{"compound": "P-3m1 Nd2O3(0001) on Pm-3m KMgF3(100)", "method": "r2SCAN+rVV10 with HSE06 band edges", "remark": "4f levels left out", "valence band offset (Nd₂O₃ relative to KMgF₃) [eV]": 3.08, "conduction band offset (Nd₂O₃ relative to KMgF₃) [eV]": -1.44}